Computed values

1. m-HfO2, nitrogen-on-oxygen substitution neighboring a hydrogen interstitial (N_O–H_i), charge +1, spin 1/2, on the O site with 3 Hf at a mean 2.08 Å, about C1 symmetry, nucleus: O with 3 Hf at 2.05 to 2.14 Å, 2.7 Å from the atom with the most spin: DD-PBE0 on HSE06 geometries (remark: this charge is never the stable one) isotropic ¹⁷O hyperfine coupling a -6.67 MHz, axial ¹⁷O hyperfine coupling b (A∥ = a + 2b) -5.86 MHz, quadrupole coupling eQVzz/h of ¹⁷O 1.55 MHz, net spin on the atom (in its Voronoi cell) 0.033 electrons
2. α-quartz SiO2 [P3_221], carbon-on-oxygen substitution (CO), charge +1, spin 1/2, about C1 symmetry, nucleus: O with 2 Si at 1.60 to 1.61 Å, 2.63 Å from the atom with the most spin: DD-PBE0 on HSE06 geometries (remark: this charge is never the stable one) isotropic ¹⁷O hyperfine coupling a -25.0 MHz, axial ¹⁷O hyperfine coupling b (A∥ = a + 2b) -2.67 MHz, quadrupole coupling eQVzz/h of ¹⁷O -4.48 MHz, net spin on the atom (in its Voronoi cell) 0.020 electrons